Within PBEsol ΔSCF on HSE06 geometries, a Si atom (bonded to 3 O at 1.61 to 1.63 Å and 1 Si at 2.33 Å; 3.1 Å from the defect's centre; 0.6 Å into the amorphous SiO2 from the interface) at a Si dangling bond (backed by three O) (charge 0; spin moment 1 μB; 2.6 Å into the amorphous SiO2 from the interface) in a stack of SiO2 on Si(001) (model 2) (remark: atoms' shifts narrowly missed their lab check; one small model of the interface; the mean of any spin-split line; the frozen core made Si's shifts 12% too large in test molecules) is found to have a defect-induced shift in the Si 2p binding energy of the same atom of 0.00 eV.
Within PBEsol ΔSCF on r2SCAN geometries, an oxygen–nitrogen defect pair (O_i–N_Si) in silicon (charge -1, atom: Si with 1 O at 1.62 Å, 1 N at 1.78 Å and 2 Si at 2.34 to 2.43 Å, 1.6 Å from the defect) (remark: such values missed their lab check; one k-point can split like atoms by about 0.3 eV; the frozen core may make Si's shifts 10 to 20% too large) is found to have a ΔBE(Si 2p) vs. defect-free bulk of 1.03 eV.
A Si atom (bonded to 1 H at 1.77 Å and 4 C at 1.90 to 1.94 Å; bonded to the added H; 6.5 Å into the 4H-SiC from the interface at the C face (000-1) of 4H-SiC) at interstitial H (charge -1; 7.1 Å into the 4H-SiC from the interface at the C face (000-1) of 4H-SiC) in a stack of nitrided SiO2 film on the polar 4H-SiC surfaces was studied in r2SCAN ΔSCF on HSE06 geometries (remark: atoms' shifts narrowly missed their lab check; one small model of the interface; the frozen core made Si's shifts 12% too large in test molecules), where its defect-induced shift in the Si 2p binding energy of the same atom equals -0.54 eV.
Within PBEsol ΔSCF on HSE06 geometries, a Si atom (bonded to 4 O at 1.59 to 1.73 Å; 2.4 Å from the defect's centre; 1.5 Å into the amorphous SiO2 from the interface) at interstitial H (charge +1; 1.4 Å into the amorphous SiO2 from the interface) in a stack of Si0.75Ge0.25(001)/SiO2 heterostructure with the Si0.75Ge0.25 epitaxially strained to Si (remark: atoms' shifts narrowly missed their lab check; one small model of the interface; the alloy is an ordered stand-in; a final state kept from drawing electrons into an empty level; the frozen core made Si's shifts 12% too large in test molecules; includes this model's interface dipole) is found to have a Si 2p binding energy shift referenced to the average in the interior of defect-free Si0.75Ge0.25 of 4.63 eV, an initial-state Si 2p CLS vs. the mean line of the defect-free Si0.75Ge0.25 interior of 2.74 eV and a core-hole screening term in the silicon 2p photoemission shift from the mean line inside the Si0.75Ge0.25 before the defect is introduced of 1.89 eV.